We ran r2SCAN+rVV10 on LiCl(100) (Fm-3m)/AgScO2(01-12) (R-3m) and found that its work of separation per unit area is 0.516 J m-2, its shortest distance across the interface is 1.89 Å and its dipole potential step across the interface is 0.0305 eV. We ran r2SCAN+rVV10 on V(111) (Im-3m)/MgI2(0001) (P-3m1) (remark: this method failed a lab check: work of separation) and found that its work of separation per unit area is 0.612 J m-2. When WO3(001) (P4/nmm)/Cu2WS4(001) (I-42m) is calculated with r2SCAN+rVV10, the work of separation per unit area is 0.271 J m-2, the shortest distance across the interface is 3.03 Å and the dipole potential step across the interface is 0.139 eV. When Al(111) (Fm-3m)/SrSb2O6(10-11) (P-31m) is calculated with r2SCAN+rVV10 (remark: this method failed a lab check: work of separation), the work of separation per unit area is 1.95 J m-2. We ran r2SCAN+rVV10 on Pnma Ni2Si(001) on Fm-3m CdF2(111) (remark: this method failed a lab check: work of separation) and found that its work of separation per unit area is 0.892 J m-2. When R-3c ScBO3(10-14) on R-3c InBO3(10-14) is calculated with r2SCAN+rVV10, the work of separation per unit area is 2.27 J m-2, the shortest distance across the interface is 2.11 Å and the dipole potential step across the interface is -0.420 eV. We ran r2SCAN+rVV10 on AlGaAs2(112) (P-4m2) [zincblende (110)]/Sc2O3(110) (Ia-3) and found that its work of separation per unit area is 0.796 J m-2, its shortest distance across the interface is 1.75 Å and its dipole potential step across the interface is 2.06 eV. We ran r2SCAN+rVV10 on Pt(111) (Fm-3m)/LaRu2(111) (Fd-3m) and found that its work of separation per unit area is 3.64 J m-2, its shortest distance across the interface is 2.66 Å and its contact potential difference is 2.90 eV.